## subsurface S interstitial in Pd(100), most stable subsurface site at depths of 2.15 to 4.3 Å, 1.6 S per nm²
BEEF-vdW on rescaled rev-vdW-DF2 geometries results
remark: the same calculation in rev-vdW-DF2 missed its lab check on pure metals
S incorporation energy referenced to gaseous H₂S minus H₂ (negative means exothermic): 0.07 eV
energy relative to the adsorbed state S*: 2.13 eV

## subsurface B interstitial at the Si-terminated PtSi(011) surface, axes b < a < c, 1.3 B atoms/nm², most stable site 2.37 to 4.73 Å deep
RPBE on rescaled rev-vdW-DF2 geometries results
remark: the same calculation in rev-vdW-DF2 missed its lab check on pure metals; a host atom moved far off its site
boron absorption energy (gas reference: BH₃ minus 3/2 H₂, negative for exothermic uptake): 1.36 eV

## N absorbed interstitially below the stepped Ru(10-15) surface, most stable subsurface site at depths of 2.15 to 4.3 Å, 1.0 N per nm²
rev-vdW-DF2 results
remark: this method missed its lab check on pure metals
nitrogen absorption energy (gas reference: NH₃ minus 3/2 H₂, negative for exothermic uptake): 2.48 eV
energy relative to the adsorbed state N*: 2.99 eV

## subsurface interstitial B under the TiN(100) surface, 1.4 B atoms/nm², most stable site 2.15 to 4.3 Å deep
BEEF-vdW on rescaled rev-vdW-DF2 geometries results
remark: the same calculation in rev-vdW-DF2 missed its lab check on pure metals
boron absorption energy (gas reference: BH₃ minus 3/2 H₂, negative for exothermic uptake): 4.10 eV
energy relative to the adsorbed state B*: 3.24 eV

## subsurface interstitial O under the Si/Ti-terminated TiSi(210) surface, axes b < c < a, 1.0 O atoms/nm², most stable site 2.15 to 4.3 Å deep
rev-vdW-DF2 results
remark: this method missed its lab check on pure metals
O incorporation energy referenced to gaseous H₂O minus H₂ (negative means exothermic): 0.50 eV
energy relative to the adsorbed state O*: 2.16 eV